First-principles data

- Y$_{6}$Rh$_{2}$N (P2$_{1}$/c): r2SCAN electron count per formula unit in the interstitial region 0.43